| Crystal | Case | Functional | Remark | Result |
|---|---|---|---|---|
| oxygen vacancy near the a-Al2O3/a-In3GaZn2O8 interface | 0.1 Å deep in the a-In3GaZn2O8 layer measured from interface 1, bonded to 1 Al, 1 Ga and 1 In | HSE | one site in one model; a lower structure may be missing; this method missed its lab check | effective correlation energy U_eff at charge state +1 -1.19 eV |
| Ga vacancy near the interface of Al2O3 on GaN(0001) | 1.6 Å into GaN from interface 2, N-polarity (000-1) face of GaN touching Al2O3, 4 bonds to N | HISS | one site in one model; the defect moves or rebonds away from this site; not converged with the cell's size; the same calculation in HSE06 missed its lab check | effective correlation energy U_eff at charge state +3 0.45 eV |
| H interstitial near the Si3N4–Si(001) interface | amorphous Si3N4 layer, 1.3 Å away from interface 2, bonded to 1 nitrogen when the charge is +1 and to 1 silicon when it is -1 | HSE | one site in one model; a lower state of another sort isn't counted; the defect moves or rebonds away from this site; its depth differs with its charge; this method missed its lab check | effective correlation energy U_eff at charge state 0 -2.89 eV |
| substitutional N at the O site in amorphous InGaZnO4 quenched at 270 K/ps | fourfold O site in the pristine host, with Ga at 1.84 Å, Zn at 2.05 and 2.18 Å, and In at 2.14 Å | HISS | a learned potential made the glass; not checked against measurements, and a related check on crystals missed; a single hole may be bound too weakly; one site in one model | effective U of the defect 0.43 eV |
| O interstitial in 1:1:2 (In:Ga:Zn) amorphous In-Ga-Zn oxide | local structure when q = 0: peroxide unit, O–Ga/O–Zn = 1.96/2.06 Å for one O and 1.88/1.93 Å for the other | HSE | a learned potential made the glass; not checked against measurements, and a related check on crystals missed; a single hole may be bound too weakly; one site in one model | effective U of the defect -0.36 eV |
| O interstitial in 5:1:3 (In:Ga:Zn) amorphous In-Ga-Zn oxide | at a site where it rests at charge 0 as a peroxide ion, with O bonded to Ga at 2.03 Å, Zn at 2.14 Å, In at 2.37 Å, and O bonded to Zn at 2.13 Å, Zn at 2.21 Å, In at 2.31 Å | r²SCAN | a learned potential made the glass; not checked against measurements, and a related check on crystals missed; a single hole may be bound too weakly; one site in one model | effective U of the defect -0.22 eV |
| an O vacancy near the interface of amorphous ZrO2 on amorphous Al2O3 | 5.7 Å into the amorphous ZrO2 from interface 1, at a site bonded to 3 Zr | HSE | one site in one model; a lower structure may be missing; this method missed its lab check | effective correlation energy U_eff at charge state +1 0.24 eV |
| self-trapped holes (a peroxide at charge +2) in amorphous In-Ga-Zn oxide (In:Ga:Zn = 3:1:2) | on atoms within a few Å of an O site at the top of the valence band, originally bonded to Ga at 1.97 Å, Zn at 1.97 Å, Zn at 2.01 Å, Zn at 2.03 Å | r²SCAN | a learned potential made the glass; not checked against measurements, and a related check on crystals missed; a single hole may be bound too weakly; one site in one model; the holes would rather be in the valence band | effective U of the defect 0.13 eV |
| interstitial H near the interface of amorphous HfO2 on amorphous InGaZnO4 | 1.9 Å into the amorphous InGaZnO4 from interface 1, bonded to 1 O at charge +1, bonded to 1 O at charge -1 | TASK | one site in one model; the H stays a proton, with its electrons on the stack's own atoms; a charge may be bound only by the small cell; its depth differs with its charge; the same calculation in HSE06 missed its lab check | effective correlation energy U_eff at charge state 0 -0.57 eV |
| O interstitial in 3:2:1 (In:Ga:Zn) amorphous In-Ga-Zn oxide | at a site where it rests at charge 0 as a peroxide ion, with O bonded to In at 2.35 Å, In at 2.38 Å, In at 2.44 Å, and O bonded to In at 2.13 Å, In at 2.17 Å, In at 2.43 Å | HSE | a learned potential made the glass; not checked against measurements, and a related check on crystals missed; a single hole may be bound too weakly; one site in one model | effective U of the defect -0.06 eV |
| self-trapped holes (a peroxide at charge +2) in amorphous In-Zn oxide (In:Zn = 1:1) | on atoms within a few Å of an O site at the top of the valence band, originally bonded to Zn at 1.97 Å, Zn at 2.05 Å, In at 2.15 Å, In at 2.19 Å | HISS | a learned potential made the glass; not checked against measurements, and a related check on crystals missed; a single hole may be bound too weakly; one site in one model; includes a lasting rearrangement of the glass; a lower form of another sort isn't counted | effective U of the defect -1.23 eV |
| N_O in amorphous In-Ga-Zn-O (In:Ga:Zn = 2:2:1) | oxygen site, original nearest neighbors: Ga 1.84 Å, Zn 2.02 Å, In 2.09 Å | HISS | a learned potential made the glass; not checked against measurements, and a related check on crystals missed; a single hole may be bound too weakly; one site in one model | effective U of the defect 0.99 eV |
| self-trapped holes (a peroxide at charge +2) in amorphous Ga-Zn oxide (Ga:Zn = 1:5) | on atoms within a few Å of an O site at the top of the valence band, originally bonded to Zn at 1.91 Å, Zn at 1.92 Å, Zn at 2.06 Å, Zn at 2.08 Å | HSE06 (relaxed in HSE06) | a learned potential made the glass; not checked against measurements, and a related check on crystals missed; one site in one model; a lower form of another sort isn't counted | effective U of the defect -0.45 eV |
| N-doped amorphous In-Zn-O (one N_O, In:Zn = 1:5) | on a fourfold-coordinated O site with Zn (1.90, 1.91, 1.92 Å) and In (2.30 Å) neighbors in the pristine host | r²SCAN | a learned potential made the glass; not checked against measurements, and a related check on crystals missed; a single hole may be bound too weakly; one site in one model; may include the glass's own relaxation; the holes would rather be in the valence band | effective U of the defect 0.63 eV |
| N_O in amorphous In-Ga-Zn-O (In:Ga:Zn = 5:1:6) | site: O, original coordination: 4 In (1.99, 2.19, 2.20, 2.24 Å) | HSE06 (relaxed in HSE06) | a learned potential made the glass; not checked against measurements, and a related check on crystals missed; one site in one model | effective U of the defect -0.83 eV |
| near-interface C_Si in SiO2/4H-SiC (polar faces) | 0.8 Å into the 4H-SiC from interface 1, the Si face, (0001), of 4H-SiC against SiO2, at a site bonded to 3 C + 1 O | TASK | one site in one model; not converged with the cell's size; the same calculation in HSE06 missed its lab check | effective correlation energy U_eff at charge state -1 0.29 eV |
| N vacancy in the near-interface region of a SiO2/Si3N4 heterostructure | d = 3.6 Å from interface 2 into a-Si3N4, local coordination 3 × Si | TASK | one site in one model; not converged with the cell's size; the same calculation in HSE06 missed its lab check | effective correlation energy U_eff at charge state 0 1.52 eV |
| oxygen vacancy near the a-SiO2/a-InGaZnO4 interface | interface 1, depth 1.6 Å into a-SiO2, CN(Si) = 2, CN(Zn) = 1 | HISS | one site in one model; a nearby site is lower; a lower state of another sort isn't counted; the same calculation in HSE06 missed its lab check | effective correlation energy U_eff at charge state +1 -3.93 eV |
| N-doped amorphous In-Zn-O (one N_O, In:Zn = 1:3) | on a fourfold-coordinated O site with Zn (1.93, 2.02, 2.03 Å) and In (2.11 Å) neighbors in the pristine host | HISS | a learned potential made the glass; not checked against measurements, and a related check on crystals missed; a single hole may be bound too weakly; one site in one model | effective U of the defect 0.12 eV |
| oxygen vacancy near the a-Al2O3/a-SiO2 interface | d = 1.7 Å from interface 1 into a-SiO2, local coordination 2 × Si | HSE | one site in one model; not converged with the cell's size; this method missed its lab check | effective correlation energy U_eff at charge state +1 -0.75 eV |
| As vacancy close to the interface between Al2O3 and the cation-terminated (001) surface of In0.5Ga0.5As | In0.5Ga0.5As side of interface 2 between the lower cation-terminated In0.5Ga0.5As(001) surface and Al2O3, depth 7.9 Å, site bonded to 2 Ga and 2 In | r²SCAN | one site in one model; the defect moves or rebonds away from this site; includes a wider rearrangement of the stack; not converged with the cell's size; the same calculation in HSE06 missed its lab check | effective correlation energy U_eff at charge state -2 -0.09 eV |
| a Si vacancy near the interface of SiO2 on Si(110) | 6.7 Å into the Si from interface 1, at a site bonded to 4 Si | HISS | one site in one model; the same calculation in HSE06 missed its lab check | effective correlation energy U_eff at charge state 0 0.28 eV |
| interstitial O2 in a-InGaZnO with In:Ga:Zn = 1:4:1 | at a site beside a void where it rests at charge 0 as a triplet O2 molecule, with O bonded to Zn at 2.37 Å, and O bonded to Zn at 2.50 Å | HSE | a learned potential made the glass; not checked against measurements, and a related check on crystals missed; one site in one model | effective U of the defect 0.72 eV |
| near-interface In_Al in an a-Al2O3/a-InGaZnO4 stack | d = 0.2 Å from interface 1 into a-InGaZnO4, local coordination 5 × O | r²SCAN | one site in one model; the same calculation in HSE06 missed its lab check | effective correlation energy U_eff at charge state +1 -0.31 eV |